Simulation summary

1. diamond (C), silicon interstitial (Si_i), charge -1, 1 unpaired electron, no free-carrier scattering: r2SCAN + T-matrix and Boltzmann transport (remark: this method missed its lab check on dopants that give free carriers; leaves out scattering by the defect's spin or reorientation) defect concentration giving Δκ_L/κ_L,0 = −10% at 300 K 1.2e+18 per cm³, defect concentration giving Δκ_L/κ_L,0 = −50% at 300 K 1.8e+19 per cm³
2. BN [F-43m], interstitial H, neutral, 1 unpaired electron: PBEsol (partly with r2SCAN force constants) + T-matrix and Boltzmann transport (remark: the same calculation in r2SCAN missed its lab check; leaves out scattering by the defect's spin or reorientation; from a small supercell, whose images affect the defect strongly) defect concentration giving Δκ_L/κ_L,0 = −10% at 300 K 1.5e+19 per cm³, defect concentration giving Δκ_L/κ_L,0 = −50% at 300 K 2.5e+20 per cm³
3. w-AlN, lead dopant on an aluminum site (Pb_Al), charge +1, no free-carrier scattering, averaged over directions: HSE06 (partly with r2SCAN force constants) + T-matrix and Boltzmann transport (remark: the same calculation in r2SCAN missed its lab check on dopants that give free carriers; the defect's scattering is probably a little low; from a small supercell, whose images affect the defect strongly) defect concentration giving Δκ_L/κ_L,0 = −10% at 300 K 1.4e+18 per cm³, defect concentration giving Δκ_L/κ_L,0 = −50% at 300 K 3.9e+19 per cm³
4. 3C-SiC [F-43m], magnesium dopant on a silicon site (Mg_Si), charge -2, no free-carrier scattering: HSE06 (partly with r2SCAN force constants) + T-matrix and Boltzmann transport (remark: the same calculation in r2SCAN missed its lab check on dopants that give free carriers; the defect's scattering is probably a little low; may not be converged in the phonon mesh) defect concentration giving Δκ_L/κ_L,0 = −10% at 300 K 1.2e+19 per cm³, defect concentration giving Δκ_L/κ_L,0 = −50% at 300 K 2.9e+20 per cm³
5. alpha-Ge, cadmium at a substitutional site (Cd_Ge), charge -2, no free-carrier scattering: HSE06 (partly with r2SCAN force constants) + T-matrix and Boltzmann transport (remark: the same calculation in r2SCAN missed its lab check on dopants that give free carriers) defect concentration giving Δκ_L/κ_L,0 = −10% at 300 K 7.3e+18 per cm³, defect concentration giving Δκ_L/κ_L,0 = −50% at 300 K 1.9e+20 per cm³
6. bixbyite In2O3 [Ia-3], F on O's site, charge +1, no free-carrier scattering: r2SCAN + T-matrix and Boltzmann transport (remark: this method missed its lab check on dopants that give free carriers; the defect's scattering is probably a little low; the change in the bonds probably reaches beyond the atoms calculated) defect concentration giving Δκ_L/κ_L,0 = −10% at 300 K 4.5e+20 per cm³
7. α-Al2O3 [R-3c], Sr on Al's site, charge -1, Sr relaxed off the site, no free-carrier scattering, averaged over directions: PBEsol (partly with r2SCAN force constants) + T-matrix and Boltzmann transport (remark: the same calculation in r2SCAN missed its lab check on dopants that give free carriers; the defect's scattering is probably a little low) defect concentration giving Δκ_L/κ_L,0 = −10% at 300 K 2e+19 per cm³, defect concentration giving Δκ_L/κ_L,0 = −50% at 300 K 3.6e+20 per cm³
8. ZnInGaO4 [R3m], indium vacancies, ordered model, charge -3, no free-carrier scattering, averaged over directions: r2SCAN + T-matrix and Boltzmann transport (remark: this method missed its lab check on dopants that give free carriers; the defect's scattering is probably a little low; the real, disordered material conducts heat much less well; a lower structure may have been missed; this charge state may not be the stable one) defect concentration giving Δκ_L/κ_L,0 = −10% at 300 K 1.8e+19 per cm³, defect concentration giving Δκ_L/κ_L,0 = −50% at 300 K 2.6e+20 per cm³